Simulation summary

crystal; symmetry; case; method; remark; substitution energy [eV]
ordered Sc0.5In0.5N; R-3m; point defect Ti(In), +1.6% (0001) biaxial strain ({111} of the parent cubic lattice), 1 out of 7 replaced; DFT-r2SCAN; doubtful; -2.75
SnPb2ZnO5; P3m1; point defect N(O) (site 2 of 5), 1/20 substitution; DFT (LDA); doubtful: it includes the strain energy of another functional's geometry; 3.14
Al3P2As; P3m1; Sb substituting for As, 1 in 4; DFT-PBEsol; doubtful: it includes the strain energy of another functional's geometry; 1.10
ordered Ga0.375Al0.625As; P3m1; point defect Ge(Ga) (site 2 of 3), 1/9 substitution; DFT-PBE; -; 1.27
In2NAs; R3m; C substituting for N, under -2% of biaxial strain in the (0001) plane (on the ordered crystal's own axes), 1 in 7; MACE-MPA-0 (machine-learned potential); -; 1.34
Ti3Al; P63/mmc; Si substituting for Al, 1 in 6; DFT (LDA); doubtful: it includes the strain energy of another functional's geometry; -0.97
Pt2Ni2SiGe3; Pm; Pb substituting for Pt (next to 5 Ge, 4 Ni and 1 Si), 1 in 8; optB88-vdW; doubtful: it includes the strain energy of another functional's geometry; 4.12
SnGe2N4; Imma; point defect O(N) (next to 3 Ge and 1 Sn), 1/16 substitution; SevenNet-l3i5 (machine-learned potential); -; -1.99
Si; Ia-3; Ga substituting for Si, 1 in 32; AM05; doubtful: it includes the strain energy of another functional's geometry; 0.31
Sn4Cu3Au; C2/m; point defect Li(Au), 1/4 substitution; DFT-r2SCAN; doubtful: it includes the strain energy of another functional's geometry; 0.20
Ba2AgO6I; Fm-3m; Te substituting for I, 1 in 4; SevenNet-l3i5 (machine-learned potential); -; -1.93
Cr3LiO8; Pnnm; point defect Be(Li), 1/4 substitution; r2SCAN+rVV10; "not the ground state; doubtful: it includes the strain energy of another functional's geometry"; 0.19